Compound; Symmetry; Case; Theory; Result
tetragonal barium rhodium silver arsenide (BaRhAgAs2); I-4m2, #119; (001) biaxial strain, ε = +1.5%; DFT (PBEsol); computed bandgap 0.0 eV
hexagonal Si3As3N; P63/m, #176; +3% equibiaxial strain in (0001), other strain components zero; DFT (r2SCAN); "mean nearest-neighbour distance 2.039 Å; shortest As–X distance (X in the first shell) 2.395 Å; maximum first-shell As–neighbour separation r_max 2.452 Å"